crystal & symmetry & case & functional & work function [eV] \\
\hline
Sr2CaAu & Pnma & (001) surface, 10.7 Å film & r2SCAN & 2.54 \\